DFT results

r2SCAN gives Al2SiO5 (#15) an E − E(P-1) of 84.73 meV per atom.